First-principles data

Compound  Space group  Case  Theory  Remark  Result
CdCaGe  P-62m  r2SCAN lattice parameters and atomic positions  HSE06 + Boltzmann transport with a constant relaxation time  the same calculation in r2SCAN missed its lab check on Hall coefficients for a constant mean free path; its Fermi surface is small, so slight doping could change this greatly; this method found a gap on its coarse mesh, which may be false; a component's sign depends on the scattering that is assumed  low-field ordinary Hall constant at 295 K for a field applied along the a direction (positive if hole-like) -49.5 ×10⁻¹⁰ m³/C; 295 K low-field ordinary Hall coefficient (B along c, electrons negative, holes positive) -219 ×10⁻¹⁰ m³/C; orientation-averaged normal Hall coefficient at 295 K (low field, negative for n-type conduction) -106 ×10⁻¹⁰ m³/C
Mo6InS8 Chevrel phase  -  r2SCAN lattice parameters and atomic positions  r²SCAN+SOC + Boltzmann transport with a constant relaxation time  the same calculation in r2SCAN missed its lab check on Hall coefficients for a constant mean free path; the mean Hall coefficient's sign depends on the scattering that is assumed  low-field ordinary Hall constant at 295 K for a field applied along the a direction (positive if hole-like) -3.89 ×10⁻¹⁰ m³/C; 295 K low-field ordinary Hall coefficient (B along c, electrons negative, holes positive) -2.38 ×10⁻¹⁰ m³/C; orientation-averaged normal Hall coefficient at 295 K (low field, negative for n-type conduction) -3.39 ×10⁻¹⁰ m³/C
L12 Ru3Nb  -  r2SCAN lattice parameters and atomic positions  HSE06 + Boltzmann transport with a constant mean free path  the same calculation in r2SCAN missed its lab check  ordinary RH at 295 K (low-field limit, negative if electron-like) 0.739 ×10⁻¹⁰ m³/C
In9Ni13  C2/m  r2SCAN-relaxed structure, b < c < a  PBEsol + Boltzmann transport with a constant relaxation time  the same calculation in r2SCAN missed its lab check on Hall coefficients for a constant mean free path  orientation-averaged normal Hall coefficient at 295 K (low field, negative for n-type conduction) -0.792 ×10⁻¹⁰ m³/C
Pt3Nb  P2_1/m  r2SCAN-optimized geometry with lattice parameters a < b < c  r²SCAN+SOC + Boltzmann transport with a constant mean free path  the same calculation in r2SCAN missed its lab check; the mean Hall coefficient's sign depends on the scattering that is assumed; so anisotropic that a polycrystal's value can lie far from the mean  orientation-averaged normal Hall coefficient at 295 K (low field, negative for n-type conduction) -4.57 ×10⁻¹⁰ m³/C
SrAu3Ge  P4/nmm  r2SCAN structure  r²SCAN+SOC + Boltzmann transport with a constant relaxation time  the same calculation in r2SCAN missed its lab check on Hall coefficients for a constant mean free path  low-field ordinary Hall constant at 295 K for a field applied along the a direction (positive if hole-like) -1.68 ×10⁻¹⁰ m³/C; 295 K low-field ordinary Hall coefficient (B along c, electrons negative, holes positive) 0.111 ×10⁻¹⁰ m³/C; orientation-averaged normal Hall coefficient at 295 K (low field, negative for n-type conduction) -1.08 ×10⁻¹⁰ m³/C
gallium-I  -  r2SCAN cell and atomic positions, with b > c > a  PBEsol + Boltzmann transport with a constant mean free path  the same calculation in r2SCAN missed its lab check; a component's sign depends on the scattering that is assumed; so anisotropic that a polycrystal's value can lie far from the mean  low-field ordinary Hall constant at 295 K for a field applied along the a direction (positive if hole-like) -3.18 ×10⁻¹⁰ m³/C; low-field ordinary Hall constant at 295 K for a field applied along the b direction (positive if hole-like) 1.43 ×10⁻¹⁰ m³/C; 295 K low-field ordinary Hall coefficient (B along c, electrons negative, holes positive) 0.970 ×10⁻¹⁰ m³/C; orientation-averaged normal Hall coefficient at 295 K (low field, negative for n-type conduction) -0.260 ×10⁻¹⁰ m³/C
PdSr2  Pnma  crystal structure from r2SCAN, cell edges b, a, c in order of increasing length  r²SCAN + Boltzmann transport with a constant mean free path  this method missed its lab check; the bands' parts of the mean Hall coefficient nearly cancel, so unequal scattering could change even its sign  low-field ordinary Hall constant at 295 K for a field applied along the a direction (positive if hole-like) -2.91 ×10⁻¹⁰ m³/C; low-field ordinary Hall constant at 295 K for a field applied along the b direction (positive if hole-like) -5.63 ×10⁻¹⁰ m³/C; 295 K low-field ordinary Hall coefficient (B along c, electrons negative, holes positive) -22.4 ×10⁻¹⁰ m³/C; orientation-averaged normal Hall coefficient at 295 K (low field, negative for n-type conduction) -10.3 ×10⁻¹⁰ m³/C
Ni5La2C3  P4/mbm  r2SCAN lattice parameters and atomic positions  r²SCAN + Boltzmann transport with a constant relaxation time  this method missed its lab check on Hall coefficients for a constant mean free path  low-field ordinary Hall constant at 295 K for a field applied along the a direction (positive if hole-like) 66.7 ×10⁻¹⁰ m³/C; 295 K low-field ordinary Hall coefficient (B along c, electrons negative, holes positive) 86.4 ×10⁻¹⁰ m³/C; orientation-averaged normal Hall coefficient at 295 K (low field, negative for n-type conduction) 73.3 ×10⁻¹⁰ m³/C
LaZn5  P6/mmm  r2SCAN structure  r²SCAN + Boltzmann transport with a constant relaxation time  this method missed its lab check on Hall coefficients for a constant mean free path  low-field ordinary Hall constant at 295 K for a field applied along the a direction (positive if hole-like) 3.81 ×10⁻¹⁰ m³/C; 295 K low-field ordinary Hall coefficient (B along c, electrons negative, holes positive) 8.63 ×10⁻¹⁰ m³/C; orientation-averaged normal Hall coefficient at 295 K (low field, negative for n-type conduction) 5.41 ×10⁻¹⁰ m³/C
AlY2  Pnma  crystal structure from r2SCAN, cell edges b, a, c in order of increasing length  LAK + Boltzmann transport with a constant mean free path  the same calculation in r2SCAN missed its lab check  low-field ordinary Hall constant at 295 K for a field applied along the a direction (positive if hole-like) 0.197 ×10⁻¹⁰ m³/C; low-field ordinary Hall constant at 295 K for a field applied along the b direction (positive if hole-like) 4.65 ×10⁻¹⁰ m³/C; 295 K low-field ordinary Hall coefficient (B along c, electrons negative, holes positive) -9.69 ×10⁻¹⁰ m³/C; orientation-averaged normal Hall coefficient at 295 K (low field, negative for n-type conduction) -1.62 ×10⁻¹⁰ m³/C
SnNiLu  Pnma  crystal structure from r2SCAN, cell edges b, a, c in order of increasing length  r²SCAN+SOC + Boltzmann transport with a constant mean free path  the same calculation in r2SCAN missed its lab check  low-field ordinary Hall constant at 295 K for a field applied along the a direction (positive if hole-like) 4.86 ×10⁻¹⁰ m³/C; low-field ordinary Hall constant at 295 K for a field applied along the b direction (positive if hole-like) 0.055 ×10⁻¹⁰ m³/C; 295 K low-field ordinary Hall coefficient (B along c, electrons negative, holes positive) 1.94 ×10⁻¹⁰ m³/C; orientation-averaged normal Hall coefficient at 295 K (low field, negative for n-type conduction) 2.29 ×10⁻¹⁰ m³/C
Lu2Ni2In  Cmmm  r2SCAN structure, axes c < a < b  PBEsol + Boltzmann transport with a constant mean free path  the same calculation in r2SCAN missed its lab check; a component's sign depends on the scattering that is assumed; so anisotropic that a polycrystal's value can lie far from the mean  low-field ordinary Hall constant at 295 K for a field applied along the a direction (positive if hole-like) -3.73 ×10⁻¹⁰ m³/C; low-field ordinary Hall constant at 295 K for a field applied along the b direction (positive if hole-like) 0.601 ×10⁻¹⁰ m³/C; 295 K low-field ordinary Hall coefficient (B along c, electrons negative, holes positive) -0.185 ×10⁻¹⁰ m³/C; orientation-averaged normal Hall coefficient at 295 K (low field, negative for n-type conduction) -1.11 ×10⁻¹⁰ m³/C
L12 Ag3Mg  Pm-3m  r2SCAN lattice parameters and atomic positions  r²SCAN+SOC + Boltzmann transport with a constant mean free path  the same calculation in r2SCAN missed its lab check  ordinary RH at 295 K (low-field limit, negative if electron-like) -0.318 ×10⁻¹⁰ m³/C
Tl3Lu  Pm-3m  r2SCAN lattice parameters and atomic positions  HSE06 + Boltzmann transport with a constant mean free path  the same calculation in r2SCAN missed its lab check  ordinary RH at 295 K (low-field limit, negative if electron-like) -0.261 ×10⁻¹⁰ m³/C
LaIrGe  I41md  r2SCAN structure  r²SCAN+SOC + Boltzmann transport with a constant mean free path  the same calculation in r2SCAN missed its lab check  low-field ordinary Hall constant at 295 K for a field applied along the a direction (positive if hole-like) 6.70 ×10⁻¹⁰ m³/C; 295 K low-field ordinary Hall coefficient (B along c, electrons negative, holes positive) 0.402 ×10⁻¹⁰ m³/C; orientation-averaged normal Hall coefficient at 295 K (low field, negative for n-type conduction) 4.60 ×10⁻¹⁰ m³/C
GaBaGe  P6_3/mmc  r2SCAN lattice parameters and atomic positions  HSE06 + Boltzmann transport with a constant mean free path  the same calculation in r2SCAN missed its lab check; a component's sign depends on the scattering that is assumed  low-field ordinary Hall constant at 295 K for a field applied along the a direction (positive if hole-like) -1.87 ×10⁻¹⁰ m³/C; 295 K low-field ordinary Hall coefficient (B along c, electrons negative, holes positive) -5.05 ×10⁻¹⁰ m³/C; orientation-averaged normal Hall coefficient at 295 K (low field, negative for n-type conduction) -2.93 ×10⁻¹⁰ m³/C
monoclinic TaS3  P21/m  r2SCAN structure, axes b < a < c  HSE06 + Boltzmann transport with a constant relaxation time  the same calculation in r2SCAN missed its lab check on Hall coefficients for a constant mean free path; without dispersion, so weakly bound layers or chains may lie too far apart; a component's sign depends on the scattering that is assumed; so anisotropic that a polycrystal's value can lie far from the mean; numerically unsure, as it hardly conducts in one direction  orientation-averaged normal Hall coefficient at 295 K (low field, negative for n-type conduction) -27.9 ×10⁻¹⁰ m³/C
Ag3Pt  Pm-3m  -  PBEsol + Boltzmann transport with electron-phonon scattering  the same calculation in r2SCAN missed its lab check on Hall coefficients for a constant mean free path  ordinary RH at 295 K (low-field limit, negative if electron-like) -0.794 ×10⁻¹⁰ m³/C; phonon-limited Hall mobility μH at 295 K 29 cm²/Vs
Pt2YSi2  I4/mmm  r2SCAN lattice parameters and atomic positions  HSE06 + Boltzmann transport with a constant mean free path  the same calculation in r2SCAN missed its lab check  low-field ordinary Hall constant at 295 K for a field applied along the a direction (positive if hole-like) 1.85 ×10⁻¹⁰ m³/C; 295 K low-field ordinary Hall coefficient (B along c, electrons negative, holes positive) -0.497 ×10⁻¹⁰ m³/C; orientation-averaged normal Hall coefficient at 295 K (low field, negative for n-type conduction) 1.07 ×10⁻¹⁰ m³/C
Hf2InC MAX phase  P63/mmc  r2SCAN structure  LAK + Boltzmann transport with a constant mean free path  the same calculation in r2SCAN missed its lab check; the mean Hall coefficient's sign depends on the scattering that is assumed; so anisotropic that a polycrystal's value can lie far from the mean  low-field ordinary Hall constant at 295 K for a field applied along the a direction (positive if hole-like) -0.921 ×10⁻¹⁰ m³/C; 295 K low-field ordinary Hall coefficient (B along c, electrons negative, holes positive) 3.12 ×10⁻¹⁰ m³/C; orientation-averaged normal Hall coefficient at 295 K (low field, negative for n-type conduction) 0.426 ×10⁻¹⁰ m³/C
Chevrel-phase Mo6YSe8  -  r2SCAN lattice parameters and atomic positions  HSE06 + Boltzmann transport with a constant mean free path  the same calculation in r2SCAN missed its lab check; the mean Hall coefficient's sign depends on the scattering that is assumed; so anisotropic that a polycrystal's value can lie far from the mean  low-field ordinary Hall constant at 295 K for a field applied along the a direction (positive if hole-like) 9.86 ×10⁻¹⁰ m³/C; 295 K low-field ordinary Hall coefficient (B along c, electrons negative, holes positive) -31.6 ×10⁻¹⁰ m³/C; orientation-averaged normal Hall coefficient at 295 K (low field, negative for n-type conduction) -3.94 ×10⁻¹⁰ m³/C
AlScAg2  Fm-3m  -  PBEsol + Boltzmann transport with electron-phonon scattering  the same calculation in r2SCAN missed its lab check on Hall coefficients for a constant mean free path  ordinary RH at 295 K (low-field limit, negative if electron-like) 0.890 ×10⁻¹⁰ m³/C; phonon-limited Hall mobility μH at 295 K 5.0 cm²/Vs
pyrite copper ditelluride  -  r2SCAN lattice parameters and atomic positions  PBEsol + Boltzmann transport with a constant relaxation time  the same calculation in r2SCAN missed its lab check on Hall coefficients for a constant mean free path  ordinary RH at 295 K (low-field limit, negative if electron-like) 1.49 ×10⁻¹⁰ m³/C